With LDA, we obtain for a (001) superlattice of rock-salt MgO and ZnO (2 and 1 cation planes in turn, stress-free) (remark: not checked against measurements) an energy with respect to 0.667 rock-salt MgO + 0.333 wurtzite ZnO of 60.9 meV per formula unit.